First-principles data

DFT (r2SCAN) predicts that diffusion of the Si vacancy along the coincidence interface of tetragonal MoSi2(110) with TiN(001) (6:12 heterointerface supercell, azimuthal angle 1.7°, misfit strain of 2.7% and -3.8% accommodated in TiN) (remark: this method missed its lab check; an idealized interface) has a segregation energy relative to the same defect in bulk MoSi2 (negative = favourable) of -2.03 eV.
r2SCAN+rVV10 gives the reaction Ru(EtCp)2 → C14H17Ru* + H* (by C-H scission; Ru(EtCp)2 = bis(ethylcyclopentadienyl)ruthenium) on amorphous MoO3 with an OH density of 4.1 nm⁻², as a model of native Mo oxide (slab cell with a surface area of 1.46 nm²) (remark: one patch of a glass that a learned potential made) a d_H-O (new bond, product state) of 1.00 Å and a d_C-O (new bond, product state) of 1.34 Å.
vdW-DF2 gives BuOH adsorbed on bare TiN(100) (coverage 0.86 per nm², intact) (remark: the same calculation in r2SCAN+rVV10 missed its lab check) an E_ad (negative values indicate attraction to the surface) of -0.87 eV.
DFT (r2SCAN) predicts that Si on Ge's site in rutile GeO2 (P42/mnm) (charge 0) (remark: such values missed their lab check) has an average change in oxygen 1s binding energy from its perfect-crystal value for 6 atoms 1.8 Å from the defect center (initial-state approximation) of -0.08 eV, an average change in germanium 2p binding energy from its perfect-crystal value for 2 atoms 2.8 Å from the defect center (initial-state approximation) of 0.05 eV, an average change in oxygen 1s binding energy from its perfect-crystal value for 4 atoms 3.4 Å from the defect center (initial-state approximation) of -0.01 eV, an average change in germanium 2p binding energy from its perfect-crystal value for 3 atoms 3.4 Å from the defect center (initial-state approximation) of 0.00 eV and an average change in oxygen 1s binding energy from its perfect-crystal value for 2 atoms 5.2 Å from the defect center (initial-state approximation) of -0.06 eV.
r2SCAN+rVV10 on rescaled rev-vdW-DF2 geometries predicts that O substituting for one Si atom at a depth of 0.5 Å in Si-terminated tetragonal WSi2(112) (O does not stay on-site when relaxed) (remark: the same calculation in rev-vdW-DF2 missed its lab check on pure metals) has an energy to replace one silicon atom with oxygen, using gaseous H2O minus H2 as the source and solid silicon as the sink of 0.02 eV and an energy of segregation from the corresponding site 4.4 Å deep to this site (negative if favorable) of -3.53 eV.
DFT (r2SCAN) predicts that the (V_N–Ge_Al) defect complex in w-AlN (charge 0, atom: N with 3 Al at 1.88 to 1.89 Å and 1 Ge at 1.97 Å, 2.0 Å from the defect) (remark: the vacancy's electrons may be shared out unevenly) has a ground-state partial charge on nitrogen from Bader analysis of -2.18 e and a Bader charge difference Δq of N (defective minus pristine crystal) of 0.23 e.
ωB97M-V/C-PCM//B3LYP-D4 gives H3PO4-promoted Si–O bond cleavage by water in the gallium silicate cluster Si(OH)3-OGa(OH)2(H2O) in aqueous solution (associative pathway, 3 additional explicit waters, etchant concentration 1 mol/L) (remark: this method missed its lab check; the metal has fewer neighbors than in many solids, so may react far more easily than its film; the metal may hold too few waters; forms with a further bridge, which can be much lower, were left out) an effective activation Gibbs energy at 25 °C (maximum rise above the lowest preceding minimum, reactants included) of 76.5 kJ/mol and a base-10 logarithm of the per-bond Eyring rate in s⁻¹ at 25 °C and an etchant concentration of 1 mol L⁻¹ of -0.6.
ωB97M-V//ωB97X-D3(BJ) gives the gas-phase ion-pair formation e⁻ + WEtCl5 → WCl5⁻ + C2H5⁺ + e⁻ (remark: not checked against measurements; far from the other functionals) a thermochemical reaction threshold ΔE(0 K) of 5.21 eV.
DFT (r2SCAN) gives the Li_Si defect in sinoite (Si2ON2) (remark: the spin is unsure) a local magnetic moment on the Li atom in charge state 0, within its PAW sphere of -0.01 μB and a local magnetic moment on the Li atom in charge state -1, within its PAW sphere of -0.01 μB.
DFT (r2SCAN) gives Mo (Im-3m) (biaxial tension, ε_xx = ε_yy, σ_zz = 0, z ⊥ (110)) a mean in-plane Cauchy stress at a biaxial strain of 10% of 23.1 GPa, a mean in-plane Cauchy stress at a biaxial strain of 11% of 22.2 GPa and a mean in-plane Cauchy stress at a biaxial strain of 12% of 20.9 GPa.
HSE06 ΔSCF on r2SCAN+rVV10 geometries predicts that a C atom (bonded to 2 F and C, and to Al of the surface) of intact adsorbed hexafluorobutadiene on bare (0001) surface of α-Al2O3 (adsorption density 0.73 nm⁻²) (remark: its lab check passed, but had no case like this) has a binding energy E_b of the carbon 1s level with respect to the vacuum level of the surface without adsorbates (calibrated to one measured line) of 293.16 eV.
HSE06 on r2SCAN geometries predicts that a Ga atom (bonded to 4 O at 1.81 to 1.90 Å) (the lower in coupling of 2 such) in amorphous InGaZnO4 (a-InGaZnO4) (defect-free, melt-quenched sample 5) (remark: such values missed their lab check; a learned potential made the glass) has a gallium-71 quadrupolar coupling C_Q of -14.1 MHz.
detailed balance with unit sticking on rev-vdW-DF2 predicts that NO(ads) on W(110) (remark: this method missed its lab check on binding energies; some starts fell apart, so it may be short-lived) has a common logarithm of the desorption rate coefficient k_des in s⁻¹ at 200 °C of -22.8, a common logarithm of the desorption rate coefficient k_des in s⁻¹ at 300 °C of -15.9 and a common logarithm of the desorption rate coefficient k_des in s⁻¹ at 400 °C of -11.0.
hybrid DFT (HSE06) gives an O atom (bonded to 1 Si at 1.65 Å and 2 Y at 2.25 to 2.28 Å; 1.0 Å into the amorphous Y2O3 from the interface) in a stack of bilayer of a-Y2O3 on top of a-SiO2 (remark: one small model of the interface) a ground-state O partial charge from intrinsic atomic orbitals of -0.89 e.
ωB97M(2)//PBE0-D3(BJ) gives the gas-phase reaction BiCl2(NEt2) → BiCl2 + NEt2 (remark: not checked against measurements) a BDE_298 of 196.1 kJ/mol.
rev-vdW-DF2 predicts that solid Cu(C7H10F6NO)2 (C7H10F6NO has SMILES CNC(C)CC([O-])(C(F)(F)F)C(F)(F)F) (molecular crystal, space group P2/c, 2 formula units per primitive cell) has an average Cu-O bond distance of 1.918 Å, an average Cu-N bond distance of 2.035 Å, a nearest F–H distance between neighboring molecules of 2.35 Å, a nearest F–C distance between neighboring molecules of 3.09 Å, a nearest C–H distance between neighboring molecules of 2.95 Å and a nearest Cu–F distance between neighboring molecules of 4.32 Å.
RPBE on r2SCAN geometries predicts that the Ag_Ru defect in Ru (P63/mmc) (remark: not checked against measurements) has an E_sol(Ag) vs. bulk Ag of 1.93 eV.
RPBE//r2SCAN+rVV10 predicts that the reaction SiH2Cl2(g) → SiHCl2* + H* (dissociative adsorption) at the two atoms of one dimer (bare Ge and bare Ge) on clean strained-Ge (001) surface (2×1, −3.0% in-plane strain) (lateral cell area of 2.41 nm²) (remark: r2SCAN+rVV10 missed its lab check on barriers) has an E_a from the adsorbed state of 0.64 eV, an apparent barrier referenced to separated reactants of 0.88 eV, a reverse barrier of 1.58 eV and an overall energy barrier (largest rise from any state to a later one) of 0.88 eV.
PBEsol ΔSCF on r2SCAN+rVV10 geometries gives a Hf atom (bonded to 4 O, and to O of the surface) of intact adsorbed Hf(OEt)4 on α-cristobalite SiO2(101) slab with single (Q3) silanols at a coverage of 4.9 nm⁻² (adsorption density 0.61 nm⁻²) (remark: not checked against measurements; at best metastable, as a reacted form is lower; less sure for a transition metal in a compound) a core-level Hf 4f7/2 binding-energy shift (relative to Hf bonded to 4 O in gaseous Hf(OEt)4) of 0.15 eV.
binary-encounter-Bethe (BEB) theory on Hartree-Fock orbitals with an ωB97M-V threshold gives gaseous GeCl(NH2)2 (name: diamidochlorogermanium) (remark: not checked against measurements) a maximum total electron ionization cross section σ_max of 11.3 Å² and an energy of the electron-impact ionisation cross-section maximum of 72 eV.
ωB97M(2)//PBE0-D3(BJ) gives the gas-phase reaction GeCl(NH2)3 → GeCl(NH2)2 + NH2 (remark: not checked against measurements) a BDE_298 of 371.3 kJ/mol.
PBEsol on HSE06 geometries gives the (C_i–Sb_Si) defect complex in diamond cubic Si (charge +2, spin 1/2, about Cs symmetry, nucleus: Si with 1 C at 1.82 Å, 2 Si at 2.33 Å and 1 Sb at 2.68 Å, 1.82 Å from the atom with the most spin) (remark: another electronic state than HSE06's) a net spin within the atom's Voronoi cell of 0.014 electrons.
ωB97M-V//ωB97X-D3(BJ) predicts that the gas-phase dissociative electron attachment e⁻ + Mo(NtBu)2(NH2) → Mo(NtBu)(NH2) + NtBu⁻ (remark: not checked against measurements) has a thermochemical reaction threshold ΔE(0 K) of 4.37 eV.
RPBE//rev-vdW-DF2 predicts that the reaction AlCpCl2* → AlCpCl* + Cl* on Al/Co-terminated CoAl(110) (remark: this method puts whole depositions too far uphill) has a reaction energy for separately adsorbed reactants and products of -0.15 eV.